crystal, symmetry, theory, result
NiPbSi₂O₆, C2/c, r2SCAN+U, me* (DOS) 12 m0; effective density of states in the conduction band at 300 K 1e+21 cm^-3; energy separation to the next conduction band of the same spin 0.00 eV; hole effective mass 1.8 m0; density of states effective mass of holes 3.1 m0; effective density of states in the valence band at 300 K 1.4e+20 cm^-3
K2Cu3Ge5O14, P-1, r²SCAN, me* (DOS) 5.3 m0; effective density of states in the conduction band at 300 K 3.1e+20 cm^-3; energy separation to the next conduction band of the same spin 0.13 eV; hole effective mass 34 m0; density of states effective mass of holes 13 m0; effective density of states in the valence band at 300 K 1.2e+21 cm^-3
AuPtAgF₆, P3̄1c, r²SCAN, me* (DOS) 0.60 m0; effective density of states in the conduction band at 300 K 1.2e+19 cm^-3; gap to the next-higher conduction band 0.56 eV; hole effective mass 2.9 m0; density of states effective mass of holes 5.5 m0; effective density of states in the valence band at 300 K 3.3e+20 cm^-3
UAcRa₂O₆, Fm3̄m, r2SCAN+U, me* (DOS) 0.43 m0; effective density of states in the conduction band at 300 K 7e+18 cm^-3; energy separation to the next conduction band of the same spin 0.18 eV; density of states effective mass of holes 30 m0; effective density of states in the valence band at 300 K 4.2e+21 cm^-3; energy separation to the next valence band of the same spin 1.14 eV
MnCeRbO₄, Imma, r2SCAN+U, me* (DOS) 4.3 m0; effective density of states in the conduction band at 300 K 2.2e+20 cm^-3; energy separation to the next conduction band of the same spin 0.06 eV; energy separation to the opposite-spin conduction band minimum 0.30 eV; hole effective mass 2.1 m0; density of states effective mass of holes 2.5 m0
ZrU₃Na₄N₈, R3̄m, r²SCAN, me* (DOS) 16 m0; effective density of states in the conduction band at 300 K 1.5e+21 cm^-3; energy separation to the next conduction band of the same spin 0.00 eV; density of states effective mass of holes 27 m0; effective density of states in the valence band at 300 K 3.5e+21 cm^-3; energy separation to the next valence band of the same spin 0.00 eV
CrBF₄Cl, C2/m, r2SCAN+U+rVV10, me* (DOS) 18 m0; effective density of states in the conduction band at 300 K 1.8e+21 cm^-3; energy separation to the next conduction band of the same spin 1.93 eV; hole effective mass 14 m0; density of states effective mass of holes 22 m0; effective density of states in the valence band at 300 K 2.6e+21 cm^-3
Sn₂BaI₆, R3̄m, r2SCAN+rVV10, me* (DOS) 0.58 m0; effective density of states in the conduction band at 300 K 1.1e+19 cm^-3; gap to the next-higher conduction band 0.08 eV; hole effective mass 1.6 m0; density of states effective mass of holes 2.7 m0; effective density of states in the valence band at 300 K 1.1e+20 cm^-3
ThIn₂BaTe₄, P2/m, r2SCAN+rVV10, me* (DOS) 1.1 m0; effective density of states in the conduction band at 300 K 2.9e+19 cm^-3; gap to the next-higher conduction band 0.56 eV; hole effective mass 0.28 m0; density of states effective mass of holes 0.27 m0; effective density of states in the valence band at 300 K 3.6e+18 cm^-3
Ga₂FeO₄, I4₁/amd, r2SCAN+U, me* (DOS) 0.30 m0; effective density of states in the conduction band at 300 K 4.1e+18 cm^-3; energy separation to the next conduction band of the same spin 1.58 eV; hole effective mass 3.9 m0; density of states effective mass of holes 3.5 m0; effective density of states in the valence band at 300 K 1.6e+20 cm^-3
barium tetraborate (BaB₄O₇), Pmn2₁, r²SCAN, me* (DOS) 2.2 m0; effective density of states in the conduction band at 300 K 8.2e+19 cm^-3; gap to the next-higher conduction band 0.08 eV; hole effective mass 5.1 m0; density of states effective mass of holes 11 m0; effective density of states in the valence band at 300 K 9.2e+20 cm^-3
Ca₂BrCl₃, R3̄m, r2SCAN+rVV10, me* (DOS) 0.82 m0; effective density of states in the conduction band at 300 K 1.9e+19 cm^-3; gap to the next-higher conduction band 0.15 eV; hole effective mass 1.4 m0; density of states effective mass of holes 1.6 m0; effective density of states in the valence band at 300 K 5e+19 cm^-3
CsBr₄, P2₁/c, r2SCAN+rVV10, me* (DOS) 19 m0; effective density of states in the conduction band at 300 K 2.1e+21 cm^-3; gap to the next-higher conduction band 0.00 eV; hole effective mass 6.7 m0; density of states effective mass of holes 9.1 m0; effective density of states in the valence band at 300 K 6.9e+20 cm^-3
EuSHI, P6₃mc, r2SCAN+rVV10, me* (DOS) 0.93 m0; effective density of states in the conduction band at 300 K 2.3e+19 cm^-3; energy separation to the next conduction band of the same spin 0.66 eV; energy separation to the opposite-spin conduction band minimum 0.32 eV; hole effective mass 37 m0; density of states effective mass of holes 27 m0
PdK₂S₂, Immm, r²SCAN, me* (DOS) 3.4 m0; effective density of states in the conduction band at 300 K 1.6e+20 cm^-3; gap to the next-higher conduction band 2.70 eV; hole effective mass 1.8 m0; density of states effective mass of holes 7.6 m0; effective density of states in the valence band at 300 K 5.2e+20 cm^-3
ScAgSe₂, P3̄m1, r²SCAN, me* (DOS) 1.6 m0; effective density of states in the conduction band at 300 K 4.8e+19 cm^-3; gap to the next-higher conduction band 1.40 eV; hole effective mass 0.39 m0; density of states effective mass of holes 0.69 m0; effective density of states in the valence band at 300 K 1.5e+19 cm^-3